Relaxed structures from a DFT study of Mg on Ti's site next to a vacancy of O in TiO2 (P42/mnm)

They can include metastable forms, forms that only their symmetry keeps from distorting, and reference structures, such as a clean host or a free molecule. Many lattices were held, and may come from another functional. Learned potentials proposed many of the starting structures, and made any amorphous part.

A supercell with the defect (1 Mg, 95 O and 47 Ti atoms, charge +1, net moment 1 μB), relaxed in HSE06:
143
Lattice="0 9.1924 8.8595 9.1924 0 -8.8595 0 9.1924 -8.8595" pbc="T T T"
O 7.85 7.863 -14.834
O 8.314 5.516 -13.29
O 5.521 8.312 -13.302
Ti 6.976 11.506 -13.288
O 8.309 10.074 -13.235
Ti 9.186 4.592 -11.819
O 7.796 7.802 -11.782
Ti 4.564 9.183 -11.821
O 6.011 10.597 -11.82
O 7.788 12.374 -11.828
Ti 9.186 13.813 -11.814
Ti 9.167 9.211 -11.617
O 3.698 10.08 -10.352
O 8.304 14.685 -10.352
O 8.289 5.478 -10.325
Ti 6.95 6.952 -10.305
O 5.484 8.294 -10.331
O 8.288 10.102 -10.282
Ti 6.82 11.452 -10.339
O 5.499 12.887 -10.33
O 5.983 6.006 -8.859
O 3.151 7.812 -8.856
O 7.791 7.787 -8.853
Ti 4.576 9.157 -8.864
O 5.989 10.601 -8.862
O 7.779 12.391 -8.857
Ti 9.159 13.733 -8.86
O 7.828 3.123 -8.819
Ti 4.617 13.839 -8.81
Ti 6.683 2.511 -7.398
O 5.441 3.754 -7.393
O 3.688 5.506 -7.384
O 8.279 5.466 -7.388
Ti 2.401 6.79 -7.385
Ti 6.838 6.833 -7.366
O 5.472 8.29 -7.386
O 3.697 10.086 -7.381
O 8.294 10.09 -7.381
Ti 2.243 11.43 -7.403
Ti 6.889 11.512 -7.376
O 5.488 12.895 -7.381
O 8.297 14.684 -7.383
Ti 6.913 16.088 -7.386
O 0.815 8.377 -7.313
O 6.065 1.37 -5.965
O 7.819 3.122 -5.956
O 1.319 10.524 -5.978
O 3.202 3.215 -5.917
O 1.391 6.027 -5.912
O 5.975 5.989 -5.914
O 3.164 7.801 -5.903
O 7.78 7.777 -5.918
Ti 9.12 9.114 -5.859
Ti 4.615 9.235 -5.913
O 5.994 10.601 -5.912
O 3.183 12.367 -5.893
O 7.781 12.387 -5.911
Ti 4.515 13.703 -5.894
O 6.032 15.215 -5.892
Ti 4.562 4.58 -5.812
Ti 0.092 9.084 -5.595
O 5.499 3.691 -4.457
O 8.292 10.087 -4.466
O 3.725 0.903 -4.444
Ti 2.284 2.284 -4.394
O 0.899 3.714 -4.434
O 3.704 5.488 -4.42
O 8.29 5.469 -4.444
Ti 2.414 6.899 -4.391
Ti 6.861 6.872 -4.378
O 5.482 8.297 -4.434
O 3.681 10.079 -4.434
Ti 6.944 11.523 -4.44
O 0.886 12.865 -4.447
O 5.495 12.888 -4.441
O 3.712 14.671 -4.448
Ti 6.848 16.048 -4.43
Ti 2.369 16.068 -4.433
O 0.926 8.26 -4.301
Ti 2.297 11.504 -4.347
O 3.209 3.2 -2.96
O 5.99 5.982 -2.965
O 7.778 7.778 -2.976
Ti 4.638 9.239 -2.958
O 5.989 10.604 -2.961
O 3.188 12.375 -2.974
O 7.784 12.397 -2.967
Ti 4.682 13.773 -2.962
O 1.422 15.155 -2.99
O 6.008 15.193 -2.982
O 3.226 16.963 -2.993
Ti 4.627 4.566 -2.878
O 1.42 5.99 -2.939
O 3.204 7.773 -2.941
O 1.396 10.593 -2.936
O 0.95 17.431 -1.664
O 8.286 10.098 -1.593
O 0.891 3.698 -1.485
O 3.714 5.481 -1.476
Ti 2.272 6.847 -1.474
O 5.497 8.305 -1.483
O 3.714 10.096 -1.464
Ti 6.998 11.361 -1.462
O 0.893 12.895 -1.472
O 5.478 12.916 -1.474
O 3.702 14.69 -1.517
Ti 2.204 16.099 -1.483
Ti 2.326 2.335 -1.421
Ti 6.944 6.953 -1.441
O 0.902 8.295 -1.438
Ti 2.306 11.499 -1.418
Ti 4.537 13.835 -0.122
O 1.412 1.434 0.005
O 3.202 3.194 -0.008
Ti -0.001 4.591 0
O 1.409 5.989 0.001
O 5.999 5.991 -0.007
O 3.202 7.781 0.006
O 7.764 7.783 0.006
Ti 4.573 9.159 -0.003
O 1.408 10.596 0.008
O 6.071 10.56 0.041
O 3.192 12.408 -0.012
O 1.381 15.233 0.006
Ti 0.013 9.201 0.115
O 0.91 3.708 1.476
O 3.707 5.484 1.482
Ti 2.319 6.913 1.491
O 0.902 8.29 1.482
O 5.483 8.282 1.474
O 3.723 10.103 1.471
Ti 2.291 11.467 1.54
O 0.898 12.906 1.472
Ti 0.049 4.611 2.946
O 1.41 5.987 2.937
O 3.203 7.779 2.94
Ti 4.663 9.218 2.944
O 1.421 10.608 2.948
Ti 0.048 13.849 2.949
O 0.898 8.287 4.388
Ti 0.053 9.2 5.872
O 1.409 10.599 5.878
Mg 0.082 9.118 8.703
